Formula  Symmetry  Method  Result
Ca<sub>8</sub>PdAu<sub>2</sub>  Cm  r2SCAN  mean Bader basin volume V<sub>Bader</sub> of Ca 21.9 Å³; mean Bader basin volume V<sub>Bader</sub> of Pd 57.9 Å³; mean Bader basin volume V<sub>Bader</sub> of Au 60.8 Å³
BiMn7O12  Cm  r2SCAN+U  Bi 6s partial density of states at the Fermi level per eV per Bi atom 0.001; Bi 6p partial density of states at the Fermi level per eV per Bi atom 0.007; Mn 3d partial density of states at the Fermi level per eV per Mn atom 0.18; O 2p partial density of states at the Fermi level per eV per O atom 0.090
NbIrSe4  Cm  r2SCAN+rVV10  effective mass of electrons along the crystallographic b axis 0.32 m0; electron mass 23° off the [10−1] direction 1.0 m0; electron mass 20° off the [101] direction 5.1 m0
Y<sub>3</sub>NiIr<sub>2</sub>Al<sub>3</sub>  P-62m  r2SCAN  EFG tensor eigenvalue V<sub>zz</sub> for Y -5.60 ×10²¹ V/m²; EFG asymmetry parameter η at the Y site 0.10; EFG tensor eigenvalue V<sub>zz</sub> for Ni -2.31 ×10²¹ V/m²; EFG asymmetry parameter η at the Ni site 0.00; magnitude of the Ni quadrupole coupling constant 9.07 MHz; highest NQR transition frequency for Ni 4.53 MHz
ordered Ta<sub>0.5</sub>Nb<sub>1.5</sub>CAs  P3m1  r2SCAN  mean Bader basin volume V<sub>Bader</sub> of Ta 12.4 Å³; mean Bader basin volume V<sub>Bader</sub> of Nb 12.5 Å³; mean Bader basin volume V<sub>Bader</sub> of C 11.9 Å³; mean Bader basin volume V<sub>Bader</sub> of As 20.4 Å³
EuCd<sub>2</sub>As<sub>2</sub>  P-3m1  HSE06  theoretical energy band gap 0.5 eV
Rb2SiTe2Se  C2/m  r2SCAN+rVV10  electron band mass 0.89 m0
LaAgAu<sub>2</sub>  Fm-3m  r2SCAN  CIE L* 80; CIELAB a* (+ red, − green) -5; CIELAB b* (+ yellow, − blue) 5; chroma in the CIE L*a*b* colour space 7
LiAm<sub>2</sub>O<sub>3</sub>  Immm  r2SCAN  mean Bader basin volume V<sub>Bader</sub> of Li 3.1 Å³; mean Bader basin volume V<sub>Bader</sub> of Am 18.8 Å³; mean Bader basin volume V<sub>Bader</sub> of O 13.2 Å³
Mg<sub>2</sub>ZrN<sub>2</sub>  P-3m1  r2SCAN+rVV10  theoretical energy band gap 0.0 eV
LiMnVO<sub>4</sub>  Cmcm  r2SCAN+U  rate of change of the band gap with pressure -50.3 meV/GPa; theoretical slope of E<sub>g</sub> versus the natural logarithm of volume 5.04 eV; theoretical logarithmic volume derivative of the minimum direct bandgap 4.41 eV; log-log slope of magnetic moment versus volume 0.10; bulk modulus 100 GPa
LaCu3Rh4O12  Im-3  r2SCAN+U  plasma energy ħω_p 1.56 eV; square root of the mean-square Fermi velocity 2.74 ×10⁵ m/s; ρλ 57.9 ×10⁻¹⁶ Ω m²; degree of transport spin polarisation -100 %
Ta6V7  R-3m  r2SCAN  avg. Im ε<sub>inter</sub> for λ from 800 to 2500 nm 52
Ag<sub>2</sub>HgO<sub>4</sub>  I4<sub>1</sub>/a  r2SCAN  density-of-states mass of conduction electrons 4.1 m0; effective density of states in the conduction band at 300 K 2.1e+20 cm⁻³; energy of the next conduction band above the lowest one 0.62 eV; effective hole mass 4.1 m0; effective hole mass for density of states calculations 12 m0; 300 K effective density of valence-band states N<sub>V</sub> 1e+21 cm⁻³
SrLaAuO3  Cmcm  HSE06  theoretical energy band gap 3.4 eV
Ni<sub>5</sub>Pt<sub>4</sub>Cu  C2/m  r2SCAN  net magnetic moment μ 0.5 μ_B/atom
KRhTe<sub>2</sub>  R-3m  r2SCAN+rVV10  energy above the hull (EAH) 21 meV/atom; atomisation energy per atom 3.66 eV per atom; ρ 5.97 g/cm^3; energy of formation including the spin-orbit interaction -0.717 eV per atom
BaZrTe3  Pnma  r2SCAN + SOC  valence-band spin splitting Δ<sub>v</sub> 0.00 meV; valence-band spin-splitting constant 0.00 eV Å; spin splitting Δ<sub>CB</sub> 0.00 meV; spin-splitting coefficient α<sub>CB</sub> 0.00 eV Å
SrAgIn<sub>2</sub>  Cmcm  r2SCAN  bandwidth of hyperbolic dispersion 0.00 eV; avg. Im ε<sub>inter</sub> for λ from 800 to 2500 nm 37
SrLaCuS3  Cmcm  r2SCAN  theoretical logarithmic volume derivative of the minimum direct bandgap -0.32 eV; bulk modulus 51.1 GPa
ZnRuO<sub>4</sub>  P2/c  HSE06  theoretical energy band gap 1.2 eV
MoS<sub>2</sub>  P6<sub>3</sub>/mmc  r2SCAN+rVV10  average Bader charge of Mo 1.31 e; average Bader charge of S -0.66 e
Na<sub>3</sub>U<sub>2</sub>NpS<sub>6</sub>  C2/m  r2SCAN  E<sub>form</sub> -1.8 eV per atom
Ba<sub>2</sub>Rh<sub>3</sub>  Cmce  r2SCAN  EFG tensor eigenvalue V<sub>zz</sub> for Ba -9.41 ×10²¹ V/m²; EFG asymmetry parameter η at the Ba site 0.75; magnitude of the Ba quadrupole coupling constant 53.7 MHz; highest NQR transition frequency for Ba 29.3 MHz
Ba<sub>2</sub>Sr<sub>9</sub>Ca  P4/mmm  r2SCAN  average volume per atom 58 A^3/atom
Fe<sub>2</sub>SbSe<sub>3</sub>  Pm  r2SCAN  Fe 3d partial density of states at the Fermi level per eV per Fe atom 0.98; Sb 5s partial density of states at the Fermi level per eV per Sb atom 0.033; Sb 5p partial density of states at the Fermi level per eV per Sb atom 0.32; Se 4p partial density of states at the Fermi level per eV per Se atom 0.28
NiRh<sub>2</sub>InC  P4/mmm  r2SCAN  intensity reflection coefficient at 450 nm 43 %; intensity reflection coefficient at 550 nm 48 %; intensity reflection coefficient at 633 nm 46 %; intensity reflection coefficient at 650 nm 47 %
Sc<sub>2</sub>RhGa  Fm-3m  r2SCAN  interband ε<sub>2</sub> at 0.5 eV 63; interband ε<sub>2</sub> at 0.75 eV 48; interband ε<sub>2</sub> at 1 eV 16; interband ε<sub>2</sub> at 1.25 eV 8.5; interband ε<sub>2</sub> at 1.5 eV 7.2; interband ε<sub>2</sub> at 2 eV 5.7
Y<sub>4</sub>MgCu<sub>5</sub>  P4/mmm  r2SCAN  average volume per atom 20 A^3/atom
Sc3RuC4  C2/m  r2SCAN  elastic tensor component C<sub>44</sub> 131 GPa; elastic tensor component C<sub>55</sub> 120 GPa; elastic tensor component C<sub>66</sub> 137 GPa; elastic tensor component C<sub>15</sub> 15.0 GPa; elastic tensor component C<sub>25</sub> 0.1 GPa; elastic tensor component C<sub>35</sub> 14.6 GPa
BaCu<sub>2</sub>  P6/mmm  r2SCAN  interband ε<sub>2</sub> at 3 eV 7.8; interband ε<sub>2</sub> at 5 eV 3.1
RbOsTeO<sub>6</sub>  P312  r2SCAN  separation of the two highest valence bands in the VBM spin channel 0.12 eV